Calculated properties

According to DFT (r2SCAN), MgInAlO4 (R3m) (+1% uniaxial strain along [0001]) (remark: without LO-TO splitting) has a highest Γ-point phonon frequency of 714 1/cm.
At the DFT-PBEsol level, LiTaOsSn (F-43m) shows an electron effective mass of 0.42 mₑ.
According to hybrid DFT (HSE06), Sc4GaN5 (Immm) has a heat of formation of -1.66 eV/atom.
According to DFT (LDA), Co2Sn3Si (Pn-3m) has a D(E) averaged from about 0.4 eV below to about 0.4 eV above EF of 0.501 states/eV per atom, a modulus of rigidity (Hill average) of 39.36 GPa, an isotropic Young's modulus in the Voigt–Reuss–Hill (VRH) scheme of 106.9 GPa, a highest Γ-point phonon frequency of the simulation cell of 253.8 1/cm, a Hill-averaged Poisson ratio of 0.358 and a vL (polycrystal) of 4.665 km/s.
According to GW (G₀W₀@HSE06), RbC2N2Br (C2/m) (-2.25% biaxial strain in the (001) plane, other dimensions held) has a theoretical direct band gap of 8.794 eV.
According to DFT (r2SCAN), DyV2O6 (P-31m) has a D(E) averaged from about 0.2 eV below to about 0.2 eV above EF of 0.680 states/eV per atom, a spin polarisation near the Fermi level of -100 % and a maximum local spin moment of 4.772 Bohr magnetons.
At the WC level, Hf2MoIn (P4/mmm) (at 4 GPa) (remark: without LO-TO splitting) shows a highest Γ-point phonon frequency of 202 1/cm.
At the SevenNet-l3i5 (machine-learned potential) level, BaCu2BP (I4mm) shows a heat of formation of -0.10 eV/atom.
At the DFT-PBEsol level, KNbSe3 (R-3) shows a heat of formation of -0.86 eV/atom.
At the r2SCAN+rVV10 level, SrCdO2 (P3121) shows a heat of formation of -2.04 eV/atom.
According to DFT (r2SCAN), BaGaSi (P-6m2) has a heat of formation of -0.56 eV/atom.
At the OFR2 level, CuPSe (Pnma) (remark: doubtful: it includes the strain energy of another functional's geometry) shows a heat of formation of -0.16 eV/atom.